| crystal | system | theory | remark | result |
|---|---|---|---|---|
| an O vacancy near the interface of amorphous Al2O3 on bixbyite In2O3(001) | 0.1 Å into the bixbyite In2O3 from interface 2, total charge 0, reaction: the O vacancy + H2 → 2 H on its cations | r²SCAN | one path at one site in one model; may include a change elsewhere in the stack; not checked against measurements | initial-state energy on the reaction path, measured from the bare neutral site and isolated H2 0.93 eV; ΔE_FS vs. neutral site + H2(g) 0.19 eV |
| bare (0001)-oriented cobalt surface | surface Co atom (bonded to 9 Co, and to Cl of the adsorbate; 0.1 Å above the adsorbate-free surface's top heavy atom; one of 3 alike) beside reacted SiHCl3 (split into Cl2Si (on Co), H (on Co) and Cl (on Co)), coverage 1.19 per nm² | r²SCAN ΔSCF on r²SCAN+rVV10 geometries | its lab check passed, but had no case like this; other products may be lower; about the mean of a spin-split line | Co 2p3/2 CLS relative to the substrate component -0.12 eV; Co 2p3/2 core-level shift excluding final-state screening, relative to the same line of the substrate -0.12 eV; Co 2p3/2 final-state shift vs. the substrate line 0.00 eV |